Computed values

r²SCAN+rVV10 predicts that the band of the O-H stretch of hydrogen-bonded OH bonded to Hf and Si (mixed with the O-H stretch of hydrogen-bonded OH bonded to Si; one mode per cell) at the reacting site after the step O-HfI3* + H2O → O-HfI2(OH)* + HI (earlier: HfI4 binds at O-H and loses I as HI) on (101) surface of α-cristobalite SiO₂ with 4.9 Q³ silanols/nm² (1.6 nm² surface cell) (remark: such values missed their lab check in r2SCAN+rVV10; the product may have lower forms; rough for a hydrogen-bonded group) has a band position with Morse anharmonic correction of 3300 cm^-1.
r²SCAN ΔSCF on r²SCAN+rVV10 geometries predicts that a surface Hf atom (bonded to 6 O, and to F of the adsorbate; 1.3 Å below the adsorbate-free surface's top heavy atom) beside reacted CF2 (split into CF (on Hf and O) and F (on Hf)) on clean m-HfO₂(-111) (coverage 0.76 × 10¹⁴ cm⁻²) (remark: its lab check passed, but had no case like this; other products may be lower; less sure for a transition metal in a compound) has a hafnium 4f7/2 core-electron binding energy shift (ΔCEBE) from the same level in the substrate of -0.12 eV, a Hf 4f7/2 XPS shift due to initial-state effects, measured from the substrate's own peak of -0.36 eV and a Hf 4f7/2 final-state shift vs. the substrate line of 0.24 eV.